{"compound": "NdIr2Si2", "space_group": "I4/mmm, No. 139", "system": "neutral silicon monovacancy (V_Si), at the Si-rich extreme", "method": "r2SCAN meta-GGA", "ΔEf [eV]": 3.35}
{"compound": "SrZnPF", "space_group": "P4/nmm, No. 129", "system": "neutral zinc monovacancy (V_Zn), at the Zn-rich extreme", "method": "r2SCAN meta-GGA", "ΔEf [eV]": 1.94}
{"compound": "C6H8CdCl2N2", "space_group": "P2_1/m, No. 11", "system": "neutral hydrogen monovacancy (V_H), Wyckoff position 4f at (0.46, 0.11, 0.15), in the H-rich limit", "method": "r2SCAN+rVV10", "ΔEf [eV]": 1.82}
{"compound": "VTe2", "space_group": "C2/m, No. 12", "system": "neutral vanadium monovacancy (v_V), at the V-rich extreme", "method": "r2SCAN+rVV10", "ΔEf [eV]": 2.16}
{"compound": "Li4TaNb3O12", "space_group": "R3, No. 146", "system": "neutral lithium monovacancy (V_Li), Wyckoff position 3a at (0, 0, 0.25), Li-rich limit", "method": "r2SCAN meta-GGA", "ΔEf [eV]": 5.56}
{"compound": "TaVMn", "space_group": "Cmcm, No. 63", "system": "neutral vanadium monovacancy (v_V), at the V-rich extreme", "method": "r2SCAN meta-GGA", "remark": "ends as Mn on V's site beside a vacancy of Mn", "ΔEf [eV]": 2.48}
{"compound": "ZrMnSi2", "space_group": "Pbam", "system": "neutral Mn vacancy, site 8i at 0.09 0.75 0.25, Mn-rich", "method": "r2SCAN meta-GGA", "ΔEf [eV]": 2.13}
{"compound": "hexagonal YGaO3", "space_group": "P63cm", "system": "neutral O vacancy, site 4b at 1/3 2/3 0.26, O-rich", "method": "r2SCAN meta-GGA", "ΔEf [eV]": 4.86}
{"compound": "Pt2Te3", "space_group": "R-3m", "system": "neutral Pt vacancy, site 6c at 0 0 0.15, Pt-rich", "method": "r2SCAN+rVV10", "ΔEf [eV]": 2.17}
{"compound": "Mg5In2", "space_group": "Ibam", "system": "neutral In vacancy, In-rich", "method": "r2SCAN meta-GGA", "ΔEf [eV]": 1.40}
{"compound": "Ge4Se3S", "space_group": "P-1", "system": "neutral Ge vacancy, site 2i at 0.24 0.87 0.38, Ge-rich", "method": "r2SCAN+rVV10", "ΔEf [eV]": 1.21}
{"compound": "Mo2Se3S", "space_group": "P3m1", "system": "neutral Mo vacancy, site 1b at 1/3 2/3 0.49, Mo-rich", "method": "r2SCAN+rVV10", "ΔEf [eV]": 6.12}
{"compound": "Sr2SnS4", "space_group": "Ama2, No. 40", "system": "neutral strontium monovacancy (V_Sr), 4b lattice site, (x, y, z) = (0.25, 0.19, 0.46), Sr-rich chemical potential limit", "method": "r2SCAN+rVV10", "ΔEf [eV]": 6.94}
{"compound": "Sc4Sb3Te", "space_group": "Cmmm, No. 65", "system": "neutral tellurium monovacancy (V_Te), at the Te-rich extreme", "method": "r2SCAN+rVV10", "ΔEf [eV]": 4.12}
{"compound": "Cu2ZnSiSe4", "space_group": "Pmn21", "system": "neutral Zn vacancy, Zn-rich", "method": "r2SCAN meta-GGA", "ΔEf [eV]": 1.35}
{"compound": "ZnS", "space_group": "P6_3mc, No. 186", "system": "neutral sulfur monovacancy (V_S), Wyckoff position 2b at (1/3, 2/3, 0.11), in the S-rich limit", "method": "r2SCAN meta-GGA", "ΔEf [eV]": 4.00}
{"compound": "Fe2Si", "space_group": "P-3m1, No. 164", "system": "neutral silicon monovacancy (V_Si), at the Si-rich extreme", "method": "r2SCAN meta-GGA", "remark": "ends as Fe on Si's site beside a vacancy of Fe", "ΔEf [eV]": 2.16}
{"compound": "NaGeTaO5", "space_group": "C2/c, No. 15", "system": "neutral sodium monovacancy (V_Na), at the Na-rich extreme", "method": "r2SCAN meta-GGA", "ΔEf [eV]": 5.38}
{"compound": "YPd3S4", "space_group": "Pm-3n, No. 223", "system": "neutral yttrium monovacancy (V_Y), at the Y-rich extreme", "method": "r2SCAN meta-GGA", "ΔEf [eV]": 5.19}
{"compound": "BaAu2P4", "space_group": "Fddd, No. 70", "system": "neutral barium monovacancy (V_Ba), at the Ba-rich extreme", "method": "r2SCAN meta-GGA", "ΔEf [eV]": 4.15}
{"compound": "Al4GeS4", "space_group": "Pa-3, No. 205", "system": "neutral germanium monovacancy (V_Ge), at the Ge-rich extreme", "method": "r2SCAN meta-GGA", "ΔEf [eV]": 4.52}
{"compound": "Ti3NbN4", "space_group": "Pm-3m", "system": "neutral N vacancy, site 3d at 0.5 0 0, N-rich", "method": "r2SCAN meta-GGA", "ΔEf [eV]": 2.53}
{"compound": "CuNbO3", "space_group": "C2/m, No. 12", "system": "neutral copper monovacancy (V_Cu), 4g position, fractional coordinates 0, 0.15, 0, Cu-rich chemical potential", "method": "r2SCAN meta-GGA", "ΔEf [eV]": 0.54}
{"compound": "AgZnCr4Se8", "space_group": "F-43m", "system": "neutral Se vacancy, site 16e at 0.86 0.86 0.86, Se-rich", "method": "r2SCAN meta-GGA", "ΔEf [eV]": 1.82}